Calculated properties

Br⁺ elimination from TiBr4⁺ in vacuum to yield TiBr3; ωB97M-V//ωB97X-D3(BJ) (remark: not checked against measurements; unsure, as CCSD(T) disagrees); 0 K dissociation energy 4.22 eV
unsupported (101) nanosheet comprising 8 cationic layers of orthorhombic Pca21-Hf0.5Zr0.5O2, polar axis c, Hf and Zr in alternate planes, at -1.5% biaxial strain, bare, faces named by its polarization as cut; r²SCAN+rVV10 (remark: not checked against measurements; the film left that phase as it relaxed, and what it became depends on the search); half the slab's total excess 2D stress along the 4.96 Å lattice vector (tensile positive) -2.80 N/m; excess stress per surface transverse to the 4.96 Å cell edge (positive values tensile) 8.53 N/m; magnitude of the excess stress σ_xy per face (x along the 4.96 Å cell edge) 0.03 N/m
rearranged form of bare β-Si3N4(0001), after replacing 2 N by 3 O at 2.0 places per nm², periodic surface cell, 1.50 nm² in area; r²SCAN+rVV10 (remark: a rebuilt layer, which a real surface needn't reach; from a provisional projection); average Si-N back-bond ICOHP before surface modification (bonds that stay intact, surface Si that receives 1 added O) -7.79 eV; mean ICOHP of the intact Si–N back bonds after modification, for surface Si bonded to 1 added O -8.11 eV
hexagonal La2O3(0001) hydroxylated to 10.0 OH groups/nm², O atom (in CH3O3S; bonded to S; accepting an H bond from O) of the adsorbed product of the step OH* + MeSO3H → O3SMe* + H2O, coverage = 0.83/nm2; r²SCAN ΔSCF on r²SCAN+rVV10 geometries (remark: not checked against measurements; one of several forms of this termination; the surface is metastable, as it has a lower form; the product may have lower forms; a little less sure, as it converged slowly); chemical shift ΔE_b of the O 1s photoelectron line against S-bonded O in methanesulphonic acid vapour -2.29 eV; final-state (screening) part of the O 1s shift (relative to O bonded to S in gaseous MeSO3H) -1.40 eV
Ti(CH3CH(CH2)CH3)(N(CH3)2)2Cl adsorbed on Al-terminated γ-TiAl(110); rev-vdW-DF2; net QTAIM charge on the adsorbate -1.78 e; ΔΦ upon adsorption (1 adsorbate per 1.83 nm²) -0.47 eV; highest harmonic vibrational frequency of the adsorbate 3029 cm-1
Al5Mo (R-3c), (10-10) top surface, current in that plane and perpendicular to [-12-10], single crystal with fully diffuse surfaces; r²SCAN + a Boltzmann size-effect model (remark: not checked against measurements; its bulk resistivity comes from a calculation that missed its lab check); 295 K resistivity of a square nanowire, 5 nm × 5 nm cross-section 61.5 micro-ohm cm; 295 K resistivity of a square nanowire, 10 nm × 10 nm cross-section 40.8 micro-ohm cm; 295 K resistivity of a square nanowire, 20 nm × 20 nm cross-section 29.8 micro-ohm cm
amorphous InGaZnO4 (cooled at 270 K/ps), Ga atom (bonded to 4 O at 1.78 to 1.90 Å), defect-free, quenched sample 8; r2SCAN (remark: such values missed their lab check; a learned potential made the glass); gallium-71 quadrupolar coupling C_Q 24.8 MHz; EFG asymmetry parameter η 0.75
reactant complex of the gas-phase protolysis Al(CH3CH(CH3)O)(CH3)2 + HCOOH → Al(HCOO)(CH3)2 + CH3CH(CH3)OH, spin singlet; ωB97X-D3(BJ); hydrogen–oxygen distance for the bond that the reaction forms 2.06 Å; Mayer bond order of the H–O bond formed in the reaction 0.04
bare tungsten(110), reaction [C2H3O2]* + HfCp2Me2 → Me* + [C2H3O2]Hf(C5H5)2Me* (HfCp2Me2 = bis(cyclopentadienyl)dimethylhafnium) at a full inhibitor layer of acetic acid (bound by AcOH → C2H3O2* + ½ H2; 7.4 per nm²), surface cell area 1.48 nm², p = 10 Pa; transition-state theory on optB88-vdW//r²SCAN+rVV10 (remark: not checked against measurements; from a constrained structure, not a true saddle; with estimated vibrations); activation energy of the reaction from the adsorbed state, from the local Arrhenius slope at 250 °C 7.16 eV; log10 of the forward rate constant from the adsorbed state (s⁻¹) at 250 °C -58.9; log10 of the reactive uptake coefficient at 250 °C -71.7
non-crystalline SiO2 with 4.1 surface OH groups per square nanometer, bis(ethylcyclopentadienyl)ruthenium adsorbed on a full inhibitor layer of butanoic acid (bound by nPrCOOH + OH* → C4H7O2* + H2O; 3.4 per nm²), 1.45 nm² of surface per supercell; transition-state theory on rev-vdW-DF2//r²SCAN+rVV10 (remark: not checked against measurements; one patch of a glass that a learned potential made; the slab has a lower form; with estimated vibrations); Arrhenius activation energy for molecular desorption (250 °C) 0.69 eV; common logarithm of k_des in s⁻¹ for the molecularly adsorbed species leaving intact at 150 °C 10.0; common logarithm of k_des in s⁻¹ for the molecularly adsorbed species leaving intact at 250 °C 11.6; common logarithm of k_des in s⁻¹ for the molecularly adsorbed species leaving intact at 350 °C 12.6
B2 NiAl (Pm-3m), Pd on Ni's site; RPBE (remark: not checked against measurements); diagonal component of the isotropic elastic dipole tensor, P_11 = P_22 = P_33 (positive for lattice expansion) 5.0 eV
gas-phase dissociation SH(OEt) → SH + OEt; B2GP-PLYP-D3(BJ)//ωB97X-D3(BJ) (remark: not checked against measurements; a structure keeps a stray imaginary mode); dissociation energy at 0 K 2.47 eV
In-Ga-Zn oxide (amorphous, 4:2:3 metal atomic ratio), O atom (bonded to 1 In, 1 Ga and 1 Zn; 2.50 Å from the defect) at an O vacancy holding one H (charge -1; as H on metal; the missing O was bonded to 2 In and 2 Ga; nearest metals In at 1.5 Å, Zn at 1.7 Å, In at 2.3 Å, Ga at 2.8 Å and Ga at 3.7 Å); r2SCAN (remark: such values missed their lab check; a learned potential made the glass; metals trap two of the electrons, and in HSE06 such forms are almost never as stable as charge +1); C_Q (e²qQ/h) of ¹⁷O 6.03 MHz; EFG asymmetry parameter η 0.09
Ca-Zr codoped zincblende GaN with 8.33% and 8.33% of the cations replaced, respectively, zero stress, one Ga40Ca4Zr4N48 special quasirandom structure (SQS); LDA (remark: the same calculation in HSE06 missed its lab check); computed band gap (counting any defect levels) 1.6 eV
zincblende gallium arsenide, Ti_{Ga} defect, total magnetic moment 1 μB for q = 0 and 2 μB for q = -1; HSE06 + one-dimensional multiphonon theory (remark: such values missed their lab check badly, and real capture can be far faster); direct MPE electron capture cross section at 300 K (initial charge 0) 4.9e-18 cm²; direct MPE electron capture cross section at 150 K (initial charge 0) 3.7e-18 cm²; direct MPE electron capture cross section at 450 K (initial charge 0) 5.2e-18 cm²; electron trapping coefficient at 300 K via direct multiphonon emission, trap charge state 0 prior to capture 2.3e-10 cm³/s; thermal activation energy of σ_n near 300 K, electron capture at q = 0 0.01 eV
the reaction AlH(CH3)F* → AlH(CH3)* + F* on Al-terminated Al3Ta(110); harmonic transition-state theory on r²SCAN+rVV10//rev-vdW-DF2 (remark: the same calculation in rev-vdW-DF2 missed its lab check on barriers); decadic logarithm of the forward rate coefficient in s⁻¹ at 200 °C 5.8; decadic logarithm of the forward rate coefficient in s⁻¹ at 300 °C 7.2; decadic logarithm of the forward rate coefficient in s⁻¹ at 400 °C 8.1; common logarithm of the rate constant of the back reaction in s⁻¹ per site, at 300 °C and unit coverages 13.0; log₁₀ of the surface reaction probability per collision from the gas phase at 300 °C 0.0
AlCl3 on a fluorinated bixbyite Y2O3(111) slab with 9.3 surface F per nm², intact molecule, surface coverage 0.52 nm^-2; r²SCAN+rVV10 (remark: not checked against measurements; one of several forms of this termination; counts from the monomer, though the vapour can be largely dimers); E_ad (negative values indicate attraction to the surface) -3.29 eV
zircon-type ZrSiO4, W_{i} defect; DD-RSH-CAM; shortest W–O bond length, q = +6 1.73 Å; shortest W–O bond length, q = +5 1.74 Å; shortest W–O bond length, q = +3 2.02 Å; shortest W–O bond length, q = +2 2.06 Å; shortest W–O bond length, q = +1 2.12 Å; shortest W–O bond length, q = 0 2.12 Å
regular Si-O bond near the interface of SiO2 on Si(001), 0.7 Å into the amorphous SiO2 from interface 1, total charge 0, reaction: among the atoms of Si-O + H2O, a step that breaks O-H and forms Si-O and O-H; HISS + transition-state theory with a kT/h prefactor (remark: one path at one site in one model; a more direct path may be much lower; the reactants have a lower arrangement; not checked against measurements); log₁₀ of the forward reaction rate (s⁻¹) including zero-point energy at 125 °C -0.8; log₁₀ of the forward reaction rate (s⁻¹) including zero-point energy at 400 °C 5.1
pair of neutral Na and Cs atoms in vacuum, lowest state found, impact parameter b = 0, vs. E_cm; scalar-relativistic r²SCAN (remark: not checked against measurements); turning-point distance for a collision energy of 1000 eV 0.525 Å
clean TiN(100), Hf atom (in Cl2Hf; bonded to 2 Cl, and to N of the surface) of the adsorbed product of the step HfCl3* → HfCl2* + Cl* (earlier: HfCl4 dissociates at its bond to Cl), coverage = 0.86/nm2; r²SCAN ΔSCF on r²SCAN+rVV10 geometries (remark: not checked against measurements; the product may have lower forms; less sure for a transition metal in a compound); ΔE_B(Hf 4f7/2) relative to Hf bound to 4 Cl in HfCl4(g), with the adsorbate-free work function φ added to the Fermi-referenced E_B -6.42 eV; Hf 4f7/2 binding-energy shift excluding final-state relaxation, with the pre-adsorption surface work function added (reference: Hf bonded to 4 Cl in gas-phase HfCl4) -3.22 eV; core-hole relaxation component of the hafnium 4f7/2 binding energy shift relative to Hf bonded to 4 Cl in an isolated HfCl4 molecule, vacuum-aligned by adding the work function of the adsorbate-free slab -3.20 eV
gas-phase reaction Si(CH3)3(OC(CH3)(CHC(CH3)(O))) → Si(CH3)3(OC(CH3)(CHCO)) + CH3; a collision-limit estimate on ωB97M(2)//PBE0-D3(BJ) with Lindemann falloff (remark: not checked against measurements); common logarithm of an upper bound to k in s⁻¹ at 300 °C, N2 bath gas at 100 Pa -13.3
clean Si(001)-(2×1) surface, ε_xx = ε_yy = −3.0%, reaction Ge2H6(g) → GeH3* + GeH3* (dissociative adsorption; the two halves go to facing atoms of two dimer rows) at whichever two nearby dimer atoms give the lowest path (bare Si and bare Si), slab model with a 2.22 nm² lateral cell; r²SCAN+rVV10; difference in zero-point energy between the transition state and the adsorbed state 0.01 eV; ΔE_ZPE of the TS with respect to the separated reactants 0.01 eV; ΔE_ZPE of adsorption, prior to reaction 0.00 eV
SbF⁻ + Br dissociation channel of isolated SbFBr⁻; ωB97M-V//ωB97X-D3(BJ) (remark: not checked against measurements; a ground state's spin is unsure); 0 K dissociation energy 3.13 eV